DFT results

[GGA-PBE] TiNiCu2Al8 in P422, No. 89: density of states within about 0.4 eV of the Fermi level = 0.441 states/eV per atom
[rev-vdW-DF2] Al4HfC4 in P-3m1, No. 164: density of states within about 0.4 eV of the Fermi level = 0.108 states/eV per atom